First-principles data

r2SCAN shifted to the HSE06 gap + spin-orbit coupling run on IrPCl2 in P3m1 finished: refractive index at 589 nm (E ⊥ c) = 2.77, refractive index n_c at 589 nm = 2.53
r2SCAN shifted to the HSE06 gap run on CsReH5P3O12 in P-1 finished: index of refraction at 589 nm along a principal axis tilted 26° from b = 1.61, refractive index at 589 nm in a direction 20° from the a axis = 1.63, n at 589 nm along the indicatrix axis 27° from the crystallographic c axis = 1.83
r2SCAN+rVV10 shifted to the HSE06 gap run on CsBa2LaBr8 in Pmmm finished: RI at 589 nm (along a) = 1.80, b-axis refractive index at 589 nm = 1.82, refractive index n_c at 589 nm = 1.82
r2SCAN+rVV10 shifted to the HSE06 gap run on C13H12AgN3O3 in P-1 finished: refractive index at 589 nm in a direction 16° from the a axis = 1.58, n at 589 nm along the indicatrix axis 37° from the crystallographic c axis = 1.91, index of refraction at 589 nm along a principal axis tilted 47° from b = 2.03
r2SCAN+rVV10 shifted to the HSE06 gap run on C7H5Br2NO2 in P-1 finished: refractive index at 589 nm in a direction 40° from the a axis = 1.57, index of refraction at 589 nm along a principal axis tilted 9° from b = 2.06, n at 589 nm along the indicatrix axis 40° from the crystallographic c axis = 2.25
r2SCAN shifted to the HSE06 gap run on Rb2SrC2O6 in R-3m finished: refractive index at 589 nm (E ⊥ c) = 1.64, refractive index n_c at 589 nm = 1.50
r2SCAN+U shifted to the HSE06 gap run on VLa2CaO6 in R-3 finished: refractive index at 589 nm (E ⊥ c) = 2.19, refractive index n_c at 589 nm = 2.17
r2SCAN+rVV10 shifted to the HSE06 gap run on CoFr2Se2 in Ibam finished: RI at 589 nm (along a) = 2.12, b-axis refractive index at 589 nm = 2.13, refractive index n_c at 589 nm = 2.34
r2SCAN+U+rVV10 shifted to the HSE06 gap run on Fe2YCsCl8 in P-1 finished: index of refraction at 589 nm along a principal axis tilted 55° from b = 1.78, refractive index at 589 nm in a direction 26° from the a axis = 1.79, 589 nm index of refraction with vibration direction nearly normal to (001) = 1.81
r2SCAN+rVV10 shifted to the HSE06 gap run on BaSe3 (barium triselenide) in Pc finished: 589 nm index of refraction with vibration direction nearly normal to (001) = 2.63, b-axis refractive index at 589 nm = 2.66, refractive index at 589 nm in a direction 4° from the a axis = 3.43
r2SCAN+rVV10 shifted to the HSE06 gap run on BiSr2Cs2Sb in P4mm finished: refractive index at 589 nm (E ⊥ c) = 3.19, refractive index n_c at 589 nm = 3.40
r2SCAN shifted to the HSE06 gap run on ZrAgTeO6 in C2/c finished: b-axis refractive index at 589 nm = 2.33, n at 589 nm along the indicatrix axis 42° from the crystallographic c axis = 2.46, refractive index at 589 nm in a direction 44° from the a axis = 4.08
r2SCAN shifted to the HSE06 gap run on Lu2Ge2O7 (lutetium pyrogermanate) in P4_12_12 finished: refractive index at 589 nm (E ⊥ c) = 1.87, refractive index n_c at 589 nm = 1.85
r2SCAN+U shifted to the HSE06 gap run on TiNa2KF6 in P1 finished: refractive index at 589 nm in a direction 57° from the a axis = 1.40, index of refraction at 589 nm along a principal axis tilted 31° from b = 1.41, refractive index at 589 nm in a direction 34° from the a axis = 1.42
r2SCAN shifted to the HSE06 gap run on Bi3O14P3 in C2 finished: refractive index at 589 nm in a direction 5° from the a axis = 1.82, b-axis refractive index at 589 nm = 1.82, 589 nm index of refraction with vibration direction nearly normal to (001) = 1.90
r2SCAN+rVV10 shifted to the HSE06 gap run on ThLiCsBr6 in P-31c finished: refractive index at 589 nm (E ⊥ c) = 1.74, refractive index n_c at 589 nm = 1.73
r2SCAN shifted to the HSE06 gap run on spodumene (AlLiSi2O6) finished: refractive index at 589 nm in a direction 27° from the a axis = 1.64, b-axis refractive index at 589 nm = 1.64, n at 589 nm along the indicatrix axis 48° from the crystallographic c axis = 1.65 [experimental value: refractive index 1.67 (spodumene, at 589 nm, single value)]
r2SCAN+rVV10 shifted to the HSE06 gap run on AuS (gold monosulfide) in C2/m finished: refractive index along c* at a wavelength of 589 nm = 2.77, RI at 589 nm (along a) = 4.73, b-axis refractive index at 589 nm = 5.00
r2SCAN shifted to the HSE06 gap + spin-orbit coupling run on K2AtF in P4/nmm finished: refractive index at 589 nm (E ⊥ c) = 1.79, refractive index n_c at 589 nm = 1.76
r2SCAN+U shifted to the HSE06 gap run on SnIn2MnO6 in R-3 finished: refractive index at 589 nm (E ⊥ c) = 2.10, refractive index n_c at 589 nm = 2.00
r2SCAN+rVV10 shifted to the HSE06 gap run on C6H5K2NaO7 (sodium dipotassium citrate) in P-1 finished: n at 589 nm along the indicatrix axis 37° from the crystallographic c axis = 1.53, index of refraction at 589 nm along a principal axis tilted 28° from b = 1.58, refractive index at 589 nm in a direction 11° from the a axis = 1.67
r2SCAN+U shifted to the HSE06 gap run on Fe3K4F12 in C2/m finished: 589 nm index of refraction with vibration direction nearly normal to (001) = 1.53, b-axis refractive index at 589 nm = 1.55, refractive index at 589 nm in a direction 3° from the a axis = 1.55
r2SCAN+U shifted to the HSE06 gap run on CaVSi2O6 in C2/c finished: refractive index at 589 nm in a direction 14° from the a axis = 1.75, b-axis refractive index at 589 nm = 1.77, n at 589 nm along the indicatrix axis 29° from the crystallographic c axis = 1.79
r2SCAN+rVV10 shifted to the HSE06 gap run on Sr3SnSe4 in P4/mmm finished: refractive index at 589 nm (E ⊥ c) = 3.77, refractive index n_c at 589 nm = 2.78
r2SCAN+rVV10 shifted to the HSE06 gap run on RuPbCl6 in C2/m finished: b-axis refractive index at 589 nm = 2.23, refractive index (589 nm, nearly ⊥ bc plane) = 2.31, n at 589 nm along the indicatrix axis 8° from the crystallographic c axis = 3.02
r2SCAN+rVV10 shifted to the HSE06 gap run on NaAlI4 (sodium tetraiodoaluminate) in Pnma finished: RI at 589 nm (along a) = 1.98, b-axis refractive index at 589 nm = 1.97, refractive index n_c at 589 nm = 1.97
r2SCAN shifted to the HSE06 gap run on AlYSrS4 in P2_1/m finished: b-axis refractive index at 589 nm = 2.31, n at 589 nm along the indicatrix axis 52° from the crystallographic c axis = 2.33, refractive index at 589 nm in a direction 35° from the a axis = 2.37
r2SCAN+rVV10 shifted to the HSE06 gap run on HgRbSe in Pmm2 finished: RI at 589 nm (along a) = 1.88, b-axis refractive index at 589 nm = 2.82, refractive index n_c at 589 nm = 1.94
r2SCAN shifted to the HSE06 gap run on ThEu2H8 in Immm finished: RI at 589 nm (along a) = 1.70, b-axis refractive index at 589 nm = 2.10, refractive index n_c at 589 nm = 2.18
r2SCAN+rVV10 shifted to the HSE06 gap run on AgGdRaS3 in C2/m finished: n(589 nm) for E ⊥ bc = 2.57, refractive index n_c at 589 nm = 2.61, b-axis refractive index at 589 nm = 2.65
r2SCAN+rVV10 shifted to the HSE06 gap run on Sb2SiTe4 in R-3m finished: refractive index at 589 nm (E ⊥ c) = 3.76, refractive index n_c at 589 nm = 4.20
r2SCAN+U shifted to the HSE06 gap run on VHfBa2O6 in I4/mmm finished: refractive index at 589 nm (E ⊥ c) = 2.18, refractive index n_c at 589 nm = 2.30